Computed values

Formula	Symmetry	System	Theory	Free-carrier plasma frequency ωp [eV]
triclinic LiCu₈	P-1	-	r2SCAN, from the optical spectrum	7.45
hexagonal Cu₃In	P6₃/mmc	wavelength: 633, thickness: 10	PBEsol, from the optical spectrum	8.27
Sb4PSe7	P-3m1	-	r2SCAN, from the optical spectrum	2.23
trigonal Sc₂Zr₃N₄	P-3m1	-	r2SCAN, from the optical spectrum	2.81
tetragonal Fe₄Ir	I4/m	-	r2SCAN+rVV10, from the optical spectrum	4.77
HfNiBi	F-43m	-	r2SCAN, from the optical spectrum	4.41
orthorhombic Ag₂CdIn	Pmm2	-	r2SCAN, from the optical spectrum	7.88
Fe5Pt	Cmmm	-	r2SCAN, from the optical spectrum	6.27
VNi2P3	Pmc21	-	r2SCAN, from the optical spectrum	3.04
monoclinic ZrFe₃Si₂	C2/m	-	r2SCAN, from the optical spectrum	1.72
tetragonal Ta₅Sb₄	I4/m	-	r2SCAN+rVV10, from the optical spectrum	2.92